{"compound": "Li2AlBSe4", "space_group": "I-4", "method": "r²SCAN", "E_form [eV atom⁻¹]": -0.9}
{"compound": "Pb₂Cd₂SSe₃", "space_group": "R3m", "method": "HISS+SOC", "computed lowest direct band-gap energy E_dir [eV]": 1.609}
{"compound": "Pb₂Sn₂Se₃Te", "space_group": "P4mm", "method": "r²SCAN", "computed lowest direct band-gap energy E_dir [eV]": 0.570}
{"compound": "InBiS₂", "space_group": "C2/m", "system": "at 6 gigapascals", "method": "HSE", "computed VBM–CBM gap [eV]": 0.0}
{"compound": "Y₄GaScN₆", "space_group": "C2/m", "method": "mBEEF", "computed VBM–CBM gap [eV]": 1.1}
{"compound": "Zr₂Si₃Ge", "space_group": "Amm2", "method": "r²SCAN", "density [g/cm^3]": 5.487, "mean nearest-neighbour distance [Å]": 2.608, "cell parameter a [Å]": 3.691, "unit-cell parameter b [Å]": 3.712, "c [Å]": 14.99, "average Zr-site bond length (10 nearest neighbors) [Å]": 2.836}
{"compound": "V5CuOs4", "space_group": "P4/mmm", "method": "r²SCAN-L", "electronic density of states near the Fermi level (within about 0.2 eV) [states/eV per atom]": 1.264}
{"compound": "W₃Ti₂Si₂C₇", "space_group": "R3m", "system": "uniaxial strain ε = +1% along [0001]", "method": "r²SCAN", "cell parameter a [Å]": 3.188, "c [Å]": 58.58, "density [g/cm^3]": 7.609, "mean nearest-neighbour distance [Å]": 1.971, "shortest bond length from Ti to its first coordination sphere [Å]": 1.981, "d_max from Ti to its first coordination shell [Å]": 2.167}